Simulation summary

r²SCAN gives FeGaCm3S7 in P63 a total magnetic moment of 0.00 μB per formula unit.
r²SCAN+rVV10 predicts that rhombohedral NaCmSe2 in R-3m has a total magnetic moment of 0.00 μB per formula unit.
r²SCAN+rVV10 gives monoclinic CmSCl in P2_1/c a total magnetic moment of 0.00 μB per formula unit.
r²SCAN+rVV10 predicts that orthorhombic CsCdCmTe3 in Cmcm has a total magnetic moment of 0.00 μB per formula unit.
r²SCAN+rVV10 gives rhombohedral CmH2At in R-3m a total magnetic moment of 0.00 μB per formula unit.
r²SCAN+rVV10 predicts that CmBrCl2 in Pm has a total magnetic moment of 0.00 μB per formula unit.
r²SCAN gives LiCm5S8 in I-4 a total magnetic moment of 7 μB per formula unit and a μ_0M of 0.27 T.
r²SCAN+U predicts that monoclinic EuCmZrVO6 in Cm has a total magnetic moment of 2 μB per formula unit, a μ_0M of 0.18 T and a DOS spin polarization at E_F of 100 %.